Task: estimate the r²SCAN+rVV10 result for a free-standing (0001) film of 6 cation layers cut from wurtzite (P63mc) GaN (2×2 cell, with 1 × (NH2⁻ added on the positive face and H⁺ added on the negative face) per 35 Å² cell) (remark: not checked against measurements; without spin, though a triplet is lower in r2SCAN+rVV10; it may have no barrier to the lower form; only metastable).
Answer: cation layer 1–2 spacing (numbering from the +P face) 2.601 Å, cation layer 2–3 spacing (numbering from the +P face) 2.587 Å, cation layer 3–4 spacing (numbering from the +P face) 2.582 Å, cation layer 4–5 spacing (numbering from the +P face) 2.586 Å and cation layer 5–6 spacing (numbering from the +P face) 2.599 Å

Q: What does r²SCAN+rVV10 give for an isolated slab with 6 metal-atom layers built from bulk P21/c Hf0.5Zr0.5O2 in the (010) orientation (alternating Hf/Zr layers, 1 × (3 O → 2 N) substitution per face per 27 Å² cell) (remark: not checked against measurements)?
A: The out-of-plane distance between metal-ion layers 1 and 2, numbered from the termination with the higher vacuum level is 2.158 Å.

Task: estimate the r²SCAN+rVV10 result for an isolated HfO2(011) slab of 5 cation layers cleaved from the bulk polar orthorhombic Pmn21 phase (indexed on a 3.4 × 5.1 × 3.8 Å cell, at -1.5% biaxial strain, bare, faces named by its polarization as cut) (remark: not checked against measurements; the film left that phase as it relaxed, and what it became depends on the search).
Answer: cation layer 1–2 spacing (numbering from the +P face) 3.193 Å, cation layer 2–3 spacing (numbering from the +P face) 3.198 Å, cation layer 3–4 spacing (numbering from the +P face) 3.198 Å and cation layer 4–5 spacing (numbering from the +P face) 3.193 Å

Q: What does r²SCAN+rVV10 give for a free-standing (110) film of 4 cation layers cut from rutile (P42/mnm) GeO2 (2×1 cell, with 2 HF taken up on each face per 36 Å² cell) (remark: not checked against measurements)?
A: The cation interlayer distance d_1,2, counted from the surface and averaged over the two sides of the slab is 3.114 Å and the cation interlayer distance d_2,3, counted from the surface and averaged over the two sides of the slab is 3.110 Å.